We ran DFT-r2SCAN on fcc Ir symmetric tilt Σ5 (310)/[001] GB with Ti solute (most stable site, one solute atom per 0.94 nm²) and found that its shortest Ti-Ir distance from the solute is 2.61 Å, its Bader charge of the Ti solute is 1.63 e and its V_Voronoi of the Ti solute is 14.1 Å3.